DFT results

the aqueous equilibrium [TiO(H2O)5]²⁺ + C3H4O4 ⇌ [TiO(C3H4O4)(H2O)4]²⁺ + H2O, ligand, in any protonation state: malonate / ωB97M-V/SMD//B3LYP-D4 with no outer waters (remark: not checked against measurements, and ωB97M-V/SMD's mean absolute error on binding constants is 8.1 log units) / log10 of the equilibrium constant at 25 °C -2.3 / standard Gibbs energy of reaction at 25 °C 13.3 kJ/mol
magnesium oxide (MgO) (space group Fm$\bar{3}$m), struck O lattice atom, PKA bonded to 6 Mg, 184-atom supercell, T = 0 K, recoil about 3° off [111] and 53° from the direction to a bonded neighbor, impact parameter 0.2 Å with the Mg atom 3.6 Å ahead, single trajectory at a PKA energy of 67.5 eV / r2SCAN molecular dynamics / distance of the struck atom from its site (at 28.15 fs) 2.69 Å / distance of the struck atom from its site (at 41.48 fs) 2.66 Å / distance of the struck atom from its site (at 63.78 fs) 2.70 Å / distance of the struck atom from its site (at 93.21 fs) 2.92 Å / distance of the struck atom from its site (at 138.66 fs) 2.91 Å / distance of the struck atom from its site (at 208.02 fs) 2.65 Å
hydroxylated wurtzite ZnO(0001), with 5.6 bridging OH per nm², etch step *Zn + *OH + HBr(g) → *Zn-Br + H2O(g) (HBr turning OH into H2O), supercell cross-section 1.08 nm² / HSE06-D3(BJ)//r2SCAN+rVV10 (remark: not checked against measurements; a better way to the gas may need less; no saddle was found; the polar slab has an unscreened field) / overall barrier (largest rise from any state to a later one, desorption included) 1.09 eV
Σ5 (310)[001] symmetric tilt grain boundary in diamond-cubic Si / DFT-HSE06 (remark: not checked against measurements) / work of separation 2.88 J/m²